DFT results

Compound	Case	Theory	Remark	Result
V_O–2H complex near the interface of a-Al2O3 on a-InGaZnO4	at a depth of 0.4 Å in amorphous Al2O3 from interface 2	HSE06	one site in one model	total spin magnetization in charge state +2 0.00 μ_B
oxygen vacancy with incorporated sulfur near the interface between amorphous SiO2 and the amorphous InGaZnO4 beneath it	at a depth of 1.3 Å in amorphous InGaZnO4 from interface 1	HSE06	one site in one model	total spin magnetization in charge state +4 0.00 μ_B; S–O bond length, the shortest bond of the S atom, in charge state +4 1.556 Å; intrinsic atomic orbital charge, S atom, q = +4 0.89 e
As dangling bond (backed by one As, one Ga and one In) with added OH near the interface of Al2O3 on As-terminated In0.5Ga0.5As(001)	d = 0.9 Å into In0.5Ga0.5As, interface 1: upper As-term. In0.5Ga0.5As(001)/Al2O3	HSE06	one site in one model; the passivant doesn't stay bonded at the defect; the defect moves or rebonds away from this site	total spin magnetization in charge state -1 1 μ_B; highest Hirshfeld atomic spin density, on As, q = -1 0.55 μ_B
Si(111)/SiO2 interface	Si dangling bond (backed by three Si, a centre of the Pb family) near the interface, in the silicon, 0.8 Å away from interface 2	HSE06	one site in one model	total spin magnetization in charge state 0 1 μ_B; length of the shortest bond formed by the Si atom, with Si, in the 0 charge state 2.328 Å; intrinsic atomic orbital charge, Si atom, q = 0 -0.01 e; highest Hirshfeld atomic spin density, on Si, q = 0 0.59 μ_B
NH substituting for S in freestanding monolayer 2H-MoS2	-	HSE06	such sites, shapes and spins missed their lab check	total magnetic moment (spin only) in charge state 0 0.0 μ_B
a Si dangling bond (backed by two C and one N) near the interface of nitrided SiO2 on 4H-SiC(11-20)	0.7 Å into the 4H-SiC from interface 1	HSE06	one site in one model	total spin magnetization in charge state -1 0.00 μ_B; Si–N bond length, the shortest bond of the Si atom, in charge state -1 1.881 Å; intrinsic atomic orbital charge, Si atom, q = -1 0.37 e
W interstitial within a freestanding 2H-WSe2 monolayer	-	HSE06	the same atoms are lower as another defect; such sites, shapes and spins missed their lab check	total magnetic moment (spin only) in charge state +2 0.0 μ_B; total magnetic moment (spin only) in charge state +1 1 μ_B; total magnetic moment (spin only) in charge state 0 0.0 μ_B; total magnetic moment (spin only) in charge state -1 1 μ_B
interstitial H near the interface of amorphous Al2O3 on amorphous InGa3Zn2O8	1.9 Å into the amorphous Al2O3 from interface 1, bonded to 1 O at charge +1, bonded to 1 Ga at charge -1	HSE06	one site in one model	total spin magnetization in charge state +1 0.00 μ_B; H–O bond length, the shortest bond of the H atom, in charge state +1 0.957 Å; intrinsic atomic orbital charge, H atom, q = +1 0.39 e
V_O with NH added, near the amorphous HfO2/amorphous In2O3 interface	at a depth of 2.4 Å in amorphous In2O3 from interface 1	HSE06	one site in one model; the passivant doesn't stay bonded at the defect	total spin magnetization in charge state +1 1 μ_B; highest Hirshfeld atomic spin density, on N, q = +1 0.71 μ_B
interstitial O near the interface of amorphous HfO2 on amorphous In3GaZn2O8	1.8 Å into the amorphous In3GaZn2O8 from interface 1, bonded to 1 Hf + 1 In + 1 O at charge +2, bonded to 2 Hf + 1 Zn at charge -2	HSE06	one site in one model; its depth differs with its charge	total spin magnetization in charge state -2 0.00 μ_B; O–Hf bond length, the shortest bond of the O atom, in charge state -2 1.933 Å; intrinsic atomic orbital charge, O atom, q = -2 -0.92 e
O vacancy with 2 Al in place of Zr and Hf beside it near the interface of orthorhombic Hf0.5Zr0.5O2(100) on amorphous SiO2	0.7 Å beyond interface 1, inside orthorhombic Hf0.5Zr0.5O2	HSE06	one site in one model	total spin magnetization in charge state -2 0.00 μ_B
one excess Ru atom in hydrogenated a-Si with 10% H	charge: +1, configurational average over supercells	r2SCAN	a learned potential made the glass; a saddle is unconfirmed	net spin moment at the transition state of migration 1 μ_B; distance from Ru to its nearest atom at the transition state of migration 2.27 Å; network deformation energy of the glass in the activated state of the diffusion hop 1.61 eV